DFT results

- amorphous In-Zn mixed oxide with a molar In-to-Zn ratio of 2:1, O atom (bonded to 3 In and 1 Zn; 2.69 Å from the defect) at interstitial H (charge -1; as H on metal; nearest metals Zn at 1.6 Å, Zn at 2.4 Å, In at 2.7 Å, In at 3.3 Å and In at 3.4 Å): HSE06 on r2SCAN geometries (remark: such values missed their lab check; a learned potential made the glass; usually not the lowest form at this charge) ¹⁷O quadrupole coupling constant (C_Q) -1.85 MHz
- amorphous In-Zn mixed oxide with a molar In-to-Zn ratio of 1:5, O atom (bonded to 4 Zn at 1.93 to 2.03 Å), defect-free, quenched sample 3: LAK on r2SCAN geometries (remark: such values missed their lab check; a learned potential made the glass) ¹⁷O quadrupole coupling constant (C_Q) 2.84 MHz
- amorphous In-Ga mixed oxide with a molar In-to-Ga ratio of 1:2, O atom (bonded to 2 In and 1 Ga; to 1 In and 2 Ga without the defect; 3.13 Å from the defect) at an O vacancy (charge +2; the missing O was bonded to 1 In and 2 Ga; nearest metals In at 2.1 Å, Ga at 2.2 Å, Ga at 2.4 Å, Ga at 3.0 Å and Ga at 3.7 Å): LAK on r2SCAN geometries (remark: such values missed their lab check; a learned potential made the glass; includes a lasting rearrangement of the glass) ¹⁷O quadrupole coupling constant (C_Q) 1.90 MHz
- amorphous In-Ga-Zn oxide (In:Ga:Zn = 2:1:3), O atom (bonded to 1 In, 1 Ga and 1 Zn at 1.86 to 2.08 Å), defect-free, quenched sample 5: LAK on r2SCAN geometries (remark: such values missed their lab check; a learned potential made the glass) ¹⁷O quadrupole coupling constant (C_Q) 4.85 MHz
- amorphous Ga-Zn mixed oxide with a molar Ga-to-Zn ratio of 5:1, O atom (bonded to 2 Ga and 1 Zn; 2.96 Å from the defect) at an O vacancy holding two H (charge +2; as one H on metal and a hydroxyl; the missing O was bonded to 3 Ga; nearest metals Ga at 1.6 Å, Ga at 2.6 Å, Ga at 3.0 Å, Ga at 3.3 Å and Ga at 3.3 Å): LAK on r2SCAN geometries (remark: such values missed their lab check; a learned potential made the glass; the sign means little, as η is near 1) ¹⁷O quadrupole coupling constant (C_Q) 5.27 MHz
- amorphous In-Ga mixed oxide with a molar In-to-Ga ratio of 2:1, O atom (bonded to 3 In and 1 Ga; 3.79 Å from the defect) at interstitial H (charge -1; as a hydroxyl; nearest metals In at 2.5 Å, In at 2.7 Å, In at 2.7 Å, In at 2.7 Å and In at 2.8 Å): HSE06 on r2SCAN geometries (remark: such values missed their lab check; a learned potential made the glass; metals trap two of the electrons, and in HSE06 such forms are almost never as stable as charge +1; includes a lasting rearrangement of the glass) ¹⁷O quadrupole coupling constant (C_Q) -2.61 MHz
- amorphous In-Ga mixed oxide with a molar In-to-Ga ratio of 1:5, O atom (bonded to 1 In and 2 Ga at 1.88 to 2.06 Å), defect-free, quenched sample 7: r2SCAN with semicore states (remark: such values missed their lab check; a learned potential made the glass) ¹⁷O quadrupole coupling constant (C_Q) 6.39 MHz
- amorphous Ga-Zn mixed oxide with a molar Ga-to-Zn ratio of 1:2, O atom (bonded to 4 Zn; 3.25 Å from the defect) at interstitial H (charge +1; as a hydroxyl; nearest metals Zn at 2.2 Å, Ga at 2.5 Å, Zn at 2.5 Å, Zn at 2.9 Å and Ga at 3.0 Å): DFT-r2SCAN (remark: such values missed their lab check; a learned potential made the glass) ¹⁷O quadrupole coupling constant (C_Q) 3.14 MHz, η<sub>Q</sub> 0.62
- amorphous In-Ga-Zn oxide (In:Ga:Zn = 2:3:1), O atom (bonded to 1 In and 2 Ga; 2.69 Å from the defect) at an O vacancy holding one H (charge +1; as H on metal; the missing O was bonded to 2 Ga and 1 Zn; nearest metals Ga at 1.7 Å, Zn at 2.2 Å, Ga at 2.2 Å, Zn at 2.8 Å and Ga at 3.2 Å): LAK on r2SCAN geometries (remark: such values missed their lab check; a learned potential made the glass; includes a lasting rearrangement of the glass) ¹⁷O quadrupole coupling constant (C_Q) 4.96 MHz
- amorphous In-Ga-Zn-O (In:Ga:Zn = 2:1:2), O atom (bonded to 3 In and 1 Zn; to 2 In, 1 Ga and 1 Zn without the defect; 2.14 Å from the defect) at an O vacancy holding one H (charge +1; as H on metal; the missing O was bonded to 3 In and 1 Zn; nearest metals In at 1.8 Å, Zn at 2.0 Å, In at 2.2 Å, Ga at 3.5 Å and Zn at 3.7 Å): HSE06 on r2SCAN geometries (remark: such values missed their lab check; a learned potential made the glass; includes a lasting rearrangement of the glass) ¹⁷O quadrupole coupling constant (C_Q) 2.20 MHz
- amorphous In-Ga mixed oxide with a molar In-to-Ga ratio of 3:1, O atom (bonded to 2 In and 1 Ga at 1.82 to 2.13 Å), defect-free, quenched sample 7: r2SCAN with semicore states (remark: such values missed their lab check; a learned potential made the glass) ¹⁷O quadrupole coupling constant (C_Q) 5.40 MHz
- amorphous In-Ga-Zn-O (In:Ga:Zn = 1:3:2), O atom (neighbours Ga at 1.85 Å (which has 4 O), Ga at 1.90 Å (4 O), Zn at 2.19 Å (5 O), Ga at 2.26 Å (5 O); 3.11 Å from the defect) at an O vacancy with one H 3.9 Å away (charge -1; as H on metal; the missing O was bonded to 1 Ga and 3 Zn; the metals nearest to the vacant site are Ga at 1.6 Å, Zn at 1.6 Å, Ga at 2.0 Å, Ga at 3.2 Å and Ga at 3.3 Å): LAK on r2SCAN geometries (remark: such values missed their lab check; a learned potential made the glass; it may ionize in a larger cell; metals trap two of the electrons, and in HSE06 such forms are almost never as stable as charge +1) ¹⁷O quadrupole coupling constant (C_Q) 4.23 MHz, η<sub>Q</sub> 0.76
- amorphous Ga-Zn oxide (Ga:Zn = 2:1), O atom (of a hydroxyl; neighbours Ga at 2.00 Å (which has 3 O), Zn at 2.07 Å (5 O), Zn at 2.23 Å (4 O); H at 0.986 Å; 0.99 Å from the defect) at interstitial H (charge -1; as a hydroxyl; nearest metals Zn at 2.4 Å, Ga at 2.4 Å, Ga at 2.4 Å, Zn at 2.5 Å and Ga at 2.6 Å): HSE06 on r2SCAN geometries (remark: such values missed their lab check; a learned potential made the glass; metals trap two of the electrons; includes a lasting rearrangement of the glass) ¹⁷O quadrupole coupling constant (C_Q) -4.87 MHz, η<sub>Q</sub> 0.67
- amorphous In-Ga-Zn-O (In:Ga:Zn = 3:2:1), O atom (bonded to 2 In, 1 Ga and 1 Zn; 3.40 Å from the defect) at an O vacancy with one H 2.4 Å away (charge -1; as H on metal; the missing O was bonded to 1 In, 1 Ga and 2 Zn; the metals nearest to the vacant site are In at 1.7 Å, In at 1.9 Å, Ga at 2.5 Å, In at 2.5 Å and In at 3.4 Å): LAK on r2SCAN geometries (remark: such values missed their lab check; a learned potential made the glass; it may ionize in a larger cell; metals trap two of the electrons, and in HSE06 such forms are almost never as stable as charge +1) ¹⁷O quadrupole coupling constant (C_Q) 2.08 MHz
- amorphous In-Ga mixed oxide with a molar In-to-Ga ratio of 1:1, O atom (bonded to 3 In and 1 Ga; 3.95 Å from the defect) at an O vacancy holding one H (charge +1; as H on metal; the missing O was bonded to 1 In and 2 Ga; nearest metals Ga at 1.9 Å, In at 2.2 Å, Ga at 2.4 Å, Ga at 2.9 Å and Ga at 3.5 Å): DFT-r2SCAN (remark: such values missed their lab check; a learned potential made the glass) ¹⁷O quadrupole coupling constant (C_Q) -1.63 MHz, η<sub>Q</sub> 0.76
- amorphous Ga<sub>2</sub>O<sub>3</sub>, O atom (bonded to 3 Ga; 3.01 Å from the defect) at an O vacancy holding one H (charge -1; as H on metal; the missing O was bonded to 3 Ga; nearest metals Ga at 1.4 Å, Ga at 1.7 Å, Ga at 2.1 Å, Ga at 3.1 Å and Ga at 3.5 Å): DFT-r2SCAN (remark: such values missed their lab check; a learned potential made the glass; metals trap two of the electrons) ¹⁷O quadrupole coupling constant (C_Q) 4.20 MHz, η<sub>Q</sub> 0.19